(2×1)-reconstructed Si0.5Ge0.5(100) surface with every dimer atom capped by a single Cl, recoil ejection of Cl from the surface, kick 50° from the outward normal at a random open azimuth to the Cl atom, which has 1 Cl-Ge bond to the surface and is outermost, 1.22 nm² cell at 0 K, one trajectory after a recoil of 5.251 eV by r2SCAN molecular dynamics → out-of-plane kinetic energy of the chlorine atom at 16.89 fs 1.38 eV, out-of-plane kinetic energy of the chlorine atom at 39.75 fs 0.53 eV, out-of-plane kinetic energy of the chlorine atom at 69.73 fs 0.47 eV, out-of-plane kinetic energy of the chlorine atom at 102.16 fs 0.40 eV
H/Si(111) (initially one H atop each surface Si) with 1.7 × 10¹⁴ cm⁻² of added HCl, recoil ejection of Cl from the surface, T = 0 K, cell area A = 1.15 nm², E_recoil = 4.911 eV, outward and ⊥ surface, Cl bound to 1 surface Si, height −0.26 Å relative to the topmost atom, single trajectory by r2SCAN molecular dynamics → out-of-plane kinetic energy of the chlorine atom at 10.28 fs 3.95 eV, out-of-plane kinetic energy of the chlorine atom at 22.83 fs 2.63 eV, out-of-plane kinetic energy of the chlorine atom at 38.23 fs 1.60 eV, out-of-plane kinetic energy of the chlorine atom at 55.83 fs 0.97 eV, out-of-plane kinetic energy of the chlorine atom at 80.03 fs 0.66 eV
α-quartz SiO2(0001) with 9.7 geminal silanols per nm², then modified (OH replaced by Cl: 0.7 per nm²), recoil ejection of Cl from the surface, outermost Cl atom with 1 Cl-Si bond to the surface, 6.31 eV recoil along the outward surface normal, 1.44 nm² cell, 0 K, single trajectory by r2SCAN molecular dynamics → out-of-plane kinetic energy of the chlorine atom at 8.8 fs 5.41 eV, out-of-plane kinetic energy of the chlorine atom at 19.3 fs 3.90 eV, out-of-plane kinetic energy of the chlorine atom at 31.3 fs 2.62 eV, out-of-plane kinetic energy of the chlorine atom at 46.3 fs 1.69 eV, out-of-plane kinetic energy of the chlorine atom at 64.3 fs 1.16 eV, out-of-plane kinetic energy of the chlorine atom at 85.3 fs 0.86 eV
Cl-passivated Ge(111) (one Cl per top-layer Ge), recoil ejection of Cl from the surface, outermost Cl atom with 1 Cl-Ge bond to the surface, 3.943 eV recoil along the outward surface normal, 1.25 nm² cell, 0 K, single trajectory by r2SCAN molecular dynamics → out-of-plane kinetic energy of the chlorine atom at 13.38 fs 2.83 eV, out-of-plane kinetic energy of the chlorine atom at 25.88 fs 1.82 eV, out-of-plane kinetic energy of the chlorine atom at 45.57 fs 0.92 eV, out-of-plane kinetic energy of the chlorine atom at 71.47 fs 0.54 eV, out-of-plane kinetic energy of the chlorine atom at 102.73 fs 0.36 eV
initially bare TiN(100), then modified (N replaced by 3 Cl: 1.4 per nm²), recoil ejection of Cl from the surface, outermost Cl atom with 1 Cl-Ti bond to the surface, 4.37 eV recoil along the outward surface normal, 0.71 nm² cell, 0 K, single trajectory by r2SCAN molecular dynamics (remark: the fragment may still share charge with the slab where its flight was stopped) → out-of-plane kinetic energy of the chlorine atom at 10.64 fs 3.66 eV, out-of-plane kinetic energy of the chlorine atom at 23.6 fs 2.62 eV, out-of-plane kinetic energy of the chlorine atom at 39.05 fs 1.83 eV, out-of-plane kinetic energy of the chlorine atom at 55.89 fs 1.39 eV, out-of-plane kinetic energy of the chlorine atom at 72.73 fs 1.17 eV